Computed values

crystal, symmetry, functional, remark, B0 [GPa]
RhNi4Al5, #123, DFT-PBEsol, -, 181
Cs2KMoBrF5, #107, HSEsol, -, 20
MgCd3Se4, P-43m, DFT-PBEsol, -, 51
ordered In0.2Ga0.8P, #160, PET-OMat-S (machine-learned potential), -, 71
Cr2ZnB, #194, DFT-HSE06, -, 175
Ge2P3N, #4, PET-OMAD-S (machine-learned potential), -, 66
ScRh2Pt, #123, BEEF-vdW, -, 181
In5P4As, I-4m2, GFN1-xTB (tight binding), -, 64
LaYS2, #160, PET-OMat-S (machine-learned potential), -, 80
NbVN, #157, MACE-MPA-0 (machine-learned potential), -, 236
CaSnS2, #123, DFT-r2SCAN, -, 60
RuCu4Al3, P3m1, DFT-PBEsol, -, 142
ScSeH, #187, DFT (LDA), -, 110
Mg7In, #225, PET-MAD-S 1.6 (machine-learned potential), -, 40
Fr2MnI2Cl4, I4/mmm, DFT-PBEsol, -, 13
Sc2TiInO, #123, SevenNet-0 (machine-learned potential), doubtful: it relaxed to a cell whose proportions differ from the given one's by over 8%, 97
MgZrRuRh, #216, HSEsol, -, 177
CoCuSn4, #123, DFT-HSE06, -, 86
YGa4AlAs6, #156, MACE-MPA-0 (machine-learned potential), -, 61
ZnNi5V4O16, #12, MACE-MPA-0 (machine-learned potential), -, 120
CsZnInBr6, #149, DFT-PBEsol, -, 15
Na2LaBiTe2S2, P2/m, DFT-PBEsol, -, 33
Y3Au2Ga, P4/mmm, DFT-PBEsol, -, 86
KScS2, #164, PET-OMat-S+D3(BJ) (machine-learned potential), -, 53